First-principles data

Task: estimate the AM05 result for Y on the Ba site in cubic BaF2 [Fm-3m] (sublattice concentration 1/8) (remark: doubtful: it includes the strain energy of another functional's geometry).
Answer: substitution energy E_sub 2.22 eV

Q: What does PET-OMat-S+D3(BJ) (machine-learned potential) give for P on the Te site in ordered WSe1.5Te0.5 [P3m1] (sublattice concentration 1/4)?
A: The substitution energy E_sub is -0.16 eV.

Task: estimate the MACE-MPA-0 (machine-learned potential) result for Sb on the S site in marcasite FeS2 (sublattice concentration 1/16).
Answer: substitution energy E_sub 1.67 eV

Task: estimate the PBE result for Zn on the Ag site in NiAg [R-3m] (sublattice concentration 1/16).
Answer: substitution energy E_sub -0.91 eV